Computed values

α-cristobalite SiO2(101) surface with 4.9 single silanol groups/nm², reaction O-Ta(NMe2)2(OH)2* + H2O → O-Ta(NMe2)(OH)3* + HNMe2 (co-reactant's ligand exchange; following O-H* + Ta(NMe2)5 → O-Ta(NMe2)4* + HNMe2 and then O-Ta(NMe2)4* + H2O → O-Ta(NMe2)3(OH)* + HNMe2 and then O-Ta(NMe2)3(OH)* + H2O → O-Ta(NMe2)2(OH)2* + HNMe2; the grafted Ta is bonded to one O and one OH of the surface), 1.63 nm² cell by r²SCAN+rVV10 (remark: not checked against measurements) => adsorption energy E_ads of the reactant (negative = exothermic) -0.81 eV, energy of the separated products relative to the separated reactants -0.12 eV, energy of the separated products relative to the separated reactants for the best site identified -0.41 eV, E(adsorbed products before desorption) − E(separated reactants) -1.48 eV, gaseous product desorption energy 1.36 eV